Computed values

Formula; Space group; Case; Functional; Remark; Result
MoIr5; No. 65; in the unit cell of CrIr5; r2SCAN meta-GGA; without LO-TO splitting; highest optical phonon frequency at Γ 242 1/cm
Al2B3P4Sb; No. 160; -; DFT (PBEsol); -; calculated E_g (direct) 0.966 eV
Sc3Pd2Mg3Si; No. 189; -; PET-OMAD-S (machine-learned potential); doubtful: it relaxed to a cell whose proportions differ from the given one's by over 8%; "elastic constant C44 48.62 GPa; Poisson's ratio (Voigt–Reuss–Hill average) 0.347; longitudinal sound velocity v_l (polycrystalline) 5.140 km s⁻¹; transverse wave speed c_T in a polycrystalline solid 2.490 km s⁻¹; θ_D from elastic constants 313.0 K"
NiF3; No. 221; -; optB88-vdW; -; V/N 12.9 Å³/atom